* L12 LaSn3 in Pm-3m: DFT-PBE (remark: doubtful) Fermi velocity averaged over the Fermi surface 5.940 10⁵ m/s
* CaI2 (calcium iodide) in No. 58: DFT-PBEsol theoretical band gap 3.33 eV [observed: CaI2 (P-3m1): band gap 6.0 eV]
* Nb3Al8 in C2/m: PET-OMat-S (machine-learned potential) E_form -0.36 eV/atom
* rhombohedral antimony in No. 166, neutral hydrogen interstitial (H_i), 32-atom host supercell, chemical potentials taken from the elemental phases: DFT (LDA) (remark: doubtful: it includes the strain energy of another functional's geometry) formation energy E_f 0.83 eV